Compound & Space group & System & Functional & Remark & Result & lab value \\
\hline
Zr₂HfCN₂ & I4/mmm & lattice parameters set to Ti₂HfCN₂ values & PBEsol & - & electronic density of states near the Fermi level (within about 0.2 eV) 0.233 states/eV per atom; Drude ħω_p (rms average over x, y and z) 7.496 eV; unscreened plasma energy in the basal plane 7.699 eV; Drude plasma energy ħω_p along the c axis 7.073 eV; ρ_0λ averaged over transport directions 8.722 10⁻¹⁶ Ω m²; (ρλ)_ab 8.426 10⁻¹⁶ Ω m² & - \\
cubic Mg₂Si & - & (110) in-plane biaxial strain of +0.5% & r2SCAN & - & elastic strain energy 0.463 meV/atom; average in-plane normal stress (+ tensile, − compressive) 0.700 GPa & - \\
zinc-blende CdSe & F-43m & at 1 GPa & PBEsol+SOC & - & calculated energy band gap 0.39 eV & CdSe (zinc blende, F-43m) at ambient pressure: band gap 1.71 eV \\
LaCo2B2 & I4/mmm & +3% uniaxial strain along [001], other dimensions held & r2SCAN & - & electronic density of states near the Fermi level (within about 0.2 eV) 0.427 states/eV per atom; Drude ħω_p (rms average over x, y and z) 3.777 eV; unscreened plasma energy in the basal plane 3.610 eV; Drude plasma energy ħω_p along the c axis 4.092 eV; ρ_0λ averaged over transport directions 14.70 10⁻¹⁶ Ω m²; (ρλ)_ab 15.90 10⁻¹⁶ Ω m² & - \\
fluorite-type NbH₂ & - & ε_[001] = -2.4%, uniaxial & PET-OMat-S (machine-learned potential) & - & elastic strain energy 2.595 meV/atom; uniaxial tensile stress (negative in compression) -4.180 GPa & - \\
LiAuGe & P6₃/mmc & - & PBE+D3(BJ) & - & V/N 16.3 Å^3/atom & - \\
Mg₃HgSe₄ & P4̄3m & - & mBJ & - & hole effective mass (harmonic mean over directions) 0.572 m_0 & - \\
B2 YZn & - & - & PBEsol & doubtful & electron-phonon coupling strength λ 0.780 & - \\
TaWVRu & F4̄3m & - & PBEsol & - & electronic density of states near the Fermi level (within about 0.2 eV) 0.613 states/eV per atom; average Fermi velocity 3.037 10⁵ m/s; G_VRH 109.3 GPa; isotropic Young's modulus in the Voigt–Reuss–Hill (VRH) scheme 289.3 GPa; C11 472.3 GPa; C12 173.6 GPa & - \\
zinc-blende ZnS & F-43m & - & PBEsol & - & calculated energy band gap 2.09 eV & band gap 3.6 eV (β, 0 K) \\
PbMg2N2 & P-3m1 & - & PBEsol & - & V/N 14.4 Å^3/atom & - \\
GeC & R-3m & -2.4% biaxial strain in the (0001) plane & PBEsol & - & strain component in the direction normal to (0001) 0.449 % & - \\